c-In$_2$O$_3$, point defect $\mathrm{Tc_{In}}$, charge +3, spin 1/2, on the In site with 6 O at a mean 2.19 Å, about C2 symmetry, nucleus: In with 5 O at 2.12 to 2.18 Å, 3.49 Å from the atom with the most spin, mean of 2 alike by DD-PBE0 on HSE06 geometries (remark: the isotropic part lacks core polarization) → isotropic hyperfine coupling constant a$_{iso}$ for ¹¹⁵In 32.5 MHz, axial hyperfine parameter b for indium-115 (with A∥ = a + 2b) 1.11 MHz